## In4Se5S (Pm)
HSE06 results
E_f: -0.63 eV/atom

## In2CN2O2 (P63/mmc)
SevenNet-l3i5 (machine-learned potential) results
E_f: -0.68 eV/atom